{"compound": "Ti_2 on bare Si(100)-p(2×2) with tilted (buckled) dimers", "system": "most stable configuration found, no reaction with the surface", "method": "HSE06+D3(BJ)//r2SCAN+rVV10", "remark": "the same calculation in r2SCAN+rVV10 missed its lab check; may include a change of the surface itself; an atom lies within the surface; the intact adatom is only metastable; rests on an intact structure that is metastable against reacting with the surface; the program warned about an electronic state; the flat form isn't level", "binding energy per atom against isolated adatoms (positive if bound) [eV]": -0.12, "energy to detach one atom as an isolated adatom [eV]": -0.24}
{"compound": "a 2-atom Cu cluster on bare Ge(100), with buckled dimers (p(2×2))", "system": "lowest form found, unreacted with the surface", "method": "PBEsol", "remark": "the same calculation in r2SCAN+rVV10 missed its lab check; an atom lies within the surface; the lowest form lies wholly beneath the top layer", "binding energy per atom against isolated adatoms (positive if bound) [eV]": -0.06, "energy to detach one atom as an isolated adatom [eV]": -0.11}
{"compound": "supported Rh5 cluster on SiO2(101) in the α-cristobalite phase (NH2 density 4.9 nm⁻²)", "system": "most stable configuration found, no reaction with the surface", "method": "PBEsol", "remark": "the same calculation in r2SCAN+rVV10 missed its lab check; the surface is metastable, as it has a lower form", "binding energy per atom against isolated adatoms (positive if bound) [eV]": 1.03, "energy per atom relative to the bulk metal [eV]": 2.66, "binding energy per atom against free atoms (positive if bound) [eV]": 4.01}
{"compound": "Rh(111)-supported Ag6 cluster", "system": "most stable configuration found, no reaction with the surface", "method": "r2SCAN+rVV10", "remark": "this method missed its lab check; the slab's magnetism may be an artefact; a cluster changed between flat and heaped in this method", "binding energy per atom against isolated adatoms (positive if bound) [eV]": 0.28, "energy to detach one atom as an isolated adatom [eV]": 0.43, "energy per atom relative to the bulk metal [eV]": 0.03, "binding energy per atom against free atoms (positive if bound) [eV]": 3.15, "energy to split into adsorbed clusters of 4 and 2 atoms [eV]": 0.65, "energy to split into adsorbed clusters of 3 and 3 atoms [eV]": 0.62}
{"compound": "a 4-atom Ag cluster on hydroxylated monoclinic HfO2(-111), with 2.3 terminal OH and 2.3 bridging OH per nm²", "system": "lowest form found, unreacted with the surface", "method": "PBEsol", "remark": "the same calculation in r2SCAN+rVV10 missed its lab check", "binding energy per atom against isolated adatoms (positive if bound) [eV]": 1.18, "energy to detach one atom as an isolated adatom [eV]": 1.84, "energy per atom relative to the bulk metal [eV]": 1.26, "binding energy per atom against free atoms (positive if bound) [eV]": 1.83, "energy to split into adsorbed clusters of 2 and 2 atoms [eV]": 0.69}
{"compound": "supported Sb_2 cluster on bare ZrN(100)", "system": "most stable configuration found, no reaction with the surface", "method": "r2SCAN+rVV10", "remark": "this method missed its lab check", "binding energy per atom against isolated adatoms (positive if bound) [eV]": -0.24, "energy to detach one atom as an isolated adatom [eV]": -0.47, "binding energy per atom against free atoms (positive if bound) [eV]": 3.25}
{"compound": "supported Mn_6 cluster on bare RuO2(110)", "system": "most stable configuration found, no reaction with the surface", "method": "RPBE", "remark": "the same calculation in r2SCAN+rVV10 missed its lab check; a larger cell may hold a lower, longer shape; rests on an intact structure that is metastable against reacting with the surface; the slab's magnetism may be an artefact", "binding energy per atom against isolated adatoms (positive if bound) [eV]": -0.07, "binding energy per atom against free atoms (positive if bound) [eV]": 3.09, "energy to split into adsorbed clusters of 4 and 2 atoms [eV]": 0.40, "energy to split into adsorbed clusters of 3 and 3 atoms [eV]": 0.31}
{"compound": "Bi_4 cluster on monolayer MoTe2", "system": "most stable configuration found, no reaction with the surface", "method": "r2SCAN+rVV10", "remark": "this method missed its lab check", "binding energy per atom against isolated adatoms (positive if bound) [eV]": 1.76, "energy to detach one atom as an isolated adatom [eV]": 2.97, "binding energy per atom against free atoms (positive if bound) [eV]": 2.13, "energy to split into adsorbed clusters of 2 and 2 atoms [eV]": 3.14}
{"compound": "Sb_5 on TiN(111):NH, with NH in all sites of the next N layer", "system": "most stable configuration found, no reaction with the surface", "method": "PBEsol", "remark": "the same calculation in r2SCAN+rVV10 missed its lab check; the intact adatom is only metastable; an idealized termination", "binding energy per atom against isolated adatoms (positive if bound) [eV]": 1.43, "energy to detach one atom as an isolated adatom [eV]": 1.04}
{"compound": "a 6-atom Nb cluster on Mo(110)", "system": "lowest form found, unreacted with the surface", "method": "RPBE", "remark": "the same calculation in r2SCAN+rVV10 missed its lab check", "binding energy per atom against isolated adatoms (positive if bound) [eV]": 0.55, "energy to detach one atom as an isolated adatom [eV]": 0.89, "energy per atom relative to the bulk metal [eV]": 0.14, "binding energy per atom against free atoms (positive if bound) [eV]": 6.24, "energy to split into adsorbed clusters of 4 and 2 atoms [eV]": 0.73, "energy to split into adsorbed clusters of 3 and 3 atoms [eV]": 0.96}
{"compound": "6-atom Sb cluster on bare distorted cubic TaN(100)", "system": "most stable configuration found, no reaction with the surface", "method": "r2SCAN+rVV10", "remark": "this method missed its lab check; the slab's magnetism may be an artefact; a soft, vacancy-free slab, unlike the real crystal", "binding energy per atom against isolated adatoms (positive if bound) [eV]": 0.39}
{"compound": "a 2-atom Au cluster on bare rutile TiO2(110)", "system": "lowest form found, unreacted with the surface", "method": "r2SCAN+rVV10", "remark": "this method missed its lab check; depends on the slab's thickness", "binding energy per atom against isolated adatoms (positive if bound) [eV]": 1.29, "energy to detach one atom as an isolated adatom [eV]": 2.57, "energy per atom relative to the bulk metal [eV]": 1.49, "binding energy per atom against free atoms (positive if bound) [eV]": 2.33}
{"compound": "Ta(110)-supported Re2 cluster", "system": "most stable configuration found, no reaction with the surface", "method": "PBEsol", "remark": "the same calculation in r2SCAN+rVV10 missed its lab check", "binding energy per atom against isolated adatoms (positive if bound) [eV]": 0.00, "energy to detach one atom as an isolated adatom [eV]": -0.01, "energy per atom relative to the bulk metal [eV]": 1.18, "binding energy per atom against free atoms (positive if bound) [eV]": 7.61}
{"compound": "a 4-atom Mg cluster on monolayer MoSe2", "system": "lowest form found, unreacted with the surface", "method": "r2SCAN+rVV10", "remark": "this method missed its lab check; a larger cell may hold a lower, longer shape", "binding energy per atom against isolated adatoms (positive if bound) [eV]": 0.39, "energy to detach one atom as an isolated adatom [eV]": 0.48, "energy per atom relative to the bulk metal [eV]": 1.00, "binding energy per atom against free atoms (positive if bound) [eV]": 0.81, "energy to split into adsorbed clusters of 2 and 2 atoms [eV]": 0.77}
{"compound": "Mn2/MoS2 monolayer, freestanding, with 1 in 16 top S atoms vacant", "system": "most stable configuration found, no reaction with the surface", "method": "HSE06+D3(BJ)//r2SCAN+rVV10", "remark": "the same calculation in r2SCAN+rVV10 missed its lab check; each separated part has a vacancy of its own; the flat form isn't level", "binding energy per atom against isolated adatoms (positive if bound) [eV]": -0.95, "energy to detach one atom as an isolated adatom [eV]": -1.91}
{"compound": "Bi_6 cluster on monolayer WS2", "system": "most stable configuration found, no reaction with the surface", "method": "PBEsol", "remark": "the same calculation in r2SCAN+rVV10 missed its lab check", "binding energy per atom against isolated adatoms (positive if bound) [eV]": 2.21, "energy to detach one atom as an isolated adatom [eV]": 2.71, "binding energy per atom against free atoms (positive if bound) [eV]": 2.44, "energy to split into adsorbed clusters of 4 and 2 atoms [eV]": 1.50, "energy to split into adsorbed clusters of 3 and 3 atoms [eV]": 2.75}
{"compound": "supported Fe_4 cluster on bare RuAl(110)", "system": "most stable configuration found, no reaction with the surface", "method": "RPBE", "remark": "the same calculation in r2SCAN+rVV10 missed its lab check", "binding energy per atom against isolated adatoms (positive if bound) [eV]": 0.15, "energy to detach one atom as an isolated adatom [eV]": 0.39, "energy per atom relative to the bulk metal [eV]": 0.55, "binding energy per atom against free atoms (positive if bound) [eV]": 3.72, "energy to split into adsorbed clusters of 2 and 2 atoms [eV]": 0.42}
{"compound": "cluster of 3 Ni atoms on a 4H-SiC(0001) surface whose top-layer Si atoms are each terminated by a single H", "system": "most stable structure found, including reactions with the surface", "method": "r2SCAN+rVV10", "remark": "this method missed its lab check; it reacts with the surface, and a lower structure may well be missing", "binding energy per atom against isolated adatoms (positive if bound) [eV]": 0.40, "energy per atom relative to the bulk metal [eV]": 1.58, "binding energy per atom against free atoms (positive if bound) [eV]": 3.27}
{"compound": "a 6-atom Zn cluster on graphene", "system": "lowest form found, unreacted with the surface", "method": "rev-vdW-DF2", "remark": "the same calculation in r2SCAN+rVV10 missed its lab check; a larger cell may hold a lower, longer shape", "binding energy per atom against isolated adatoms (positive if bound) [eV]": 0.14, "energy to detach one atom as an isolated adatom [eV]": 0.15, "energy per atom relative to the bulk metal [eV]": 0.84, "binding energy per atom against free atoms (positive if bound) [eV]": 0.27, "energy to split into adsorbed clusters of 4 and 2 atoms [eV]": 0.26, "energy to split into adsorbed clusters of 3 and 3 atoms [eV]": 0.48}
{"compound": "a 3-atom W cluster on bare InP(110)", "system": "lowest form found, including any reaction with the surface", "method": "rev-vdW-DF2", "remark": "the same calculation in r2SCAN+rVV10 missed its lab check; an atom lies within the surface; may include a change of the surface itself; the lowest form lies wholly beneath the top layer; it reacts with the surface, and a lower structure may well be missing", "binding energy per atom against isolated adatoms (positive if bound) [eV]": 0.93}
{"compound": "5-atom Sb cluster on the β-Si3N4(10-10) surface terminated by 4.5 NH2 and 4.5 NH per nm²", "system": "most stable configuration found, no reaction with the surface", "method": "rev-vdW-DF2", "remark": "the same calculation in r2SCAN+rVV10 missed its lab check", "binding energy per atom against isolated adatoms (positive if bound) [eV]": 1.85, "energy to detach one atom as an isolated adatom [eV]": 1.18, "binding energy per atom against free atoms (positive if bound) [eV]": 2.42, "energy to split into adsorbed clusters of 3 and 2 atoms [eV]": 1.21}
{"compound": "a 4-atom Rh cluster on bare monoclinic WO3(001)", "system": "lowest form found, unreacted with the surface", "method": "rev-vdW-DF2", "remark": "the same calculation in r2SCAN+rVV10 missed its lab check", "binding energy per atom against isolated adatoms (positive if bound) [eV]": 0.61, "energy per atom relative to the bulk metal [eV]": 2.12, "binding energy per atom against free atoms (positive if bound) [eV]": 3.99, "energy to split into adsorbed clusters of 2 and 2 atoms [eV]": 2.11}
{"compound": "a 6-atom Sb cluster on bare MgO(100)", "system": "lowest form found, unreacted with the surface", "method": "rev-vdW-DF2", "remark": "the same calculation in r2SCAN+rVV10 missed its lab check", "binding energy per atom against isolated adatoms (positive if bound) [eV]": 1.82, "binding energy per atom against free atoms (positive if bound) [eV]": 2.52, "energy to split into adsorbed clusters of 4 and 2 atoms [eV]": 0.99, "energy to split into adsorbed clusters of 3 and 3 atoms [eV]": 1.76}
{"compound": "supported Ni_3 cluster on bare TaC(100)", "system": "most stable configuration found, no reaction with the surface", "method": "r2SCAN+rVV10", "remark": "this method missed its lab check", "binding energy per atom against isolated adatoms (positive if bound) [eV]": 0.68, "energy to detach one atom as an isolated adatom [eV]": 0.94, "energy per atom relative to the bulk metal [eV]": 0.77, "binding energy per atom against free atoms (positive if bound) [eV]": 4.08}